First-principles data

Within DFT (PBEsol), CrPb2 (P6222) is found to have a formation energy per atom of 0.6 eV per atom.